With DFT-r2SCAN, we obtain for LaGaO₃ (I4/mcm, tetragonal) a density of 7.26 g/cm³. When LaGaO3 (perovskite, Pnma) is measured, the density is 7.208 g/cm³ (from unit-cell volume).
Calculations on Hf₈Zr₃ (R-3m, rhombohedral) with DFT-r2SCAN yield an absorption of a small sphere in water (400 to 700 nm) of 18 μm²/μm³ and an absorption of a small sphere in water (700 to 1350 nm) of 5.2 μm²/μm³.